DFT results

## Al$_2$GaInO$_6$ [R3], [11$\bar{2}$0] axis strained uniaxially by +3%
GGA-PBE results
electron band mass: 0.29 m_e